* rhombohedral ordered Mg0.4Cd0.6S (11-20) (space group R-3m, rhombohedral), 3.8 Å thick: HISS electron affinity χ 3.71 eV